{"compound": "LuAP", "space_group": "P2_1/m, no. 11", "method": "DFT-r2SCAN", "D_calc [g/cc]": 7.56, "energy above the convex hull of competing phases [meV/atom]": 46, "energy of cohesion [eV/atom]": 6.86, "observed": "LuAlO3 (perovskite, Pnma): density 8.34 g/cm³ (single crystal)"}
{"compound": "NbMo7Ge4Si12", "space_group": "P4/mmm, no. 123", "system": "interstitial H", "method": "DFT-r2SCAN", "binding energy for single-H insertion [eV]": -0.92, "volume change on inserting one H atom [Å3]": 3.2, "change in the cell's net magnetic moment due to a single hydrogen interstitial [μB]": 0.00}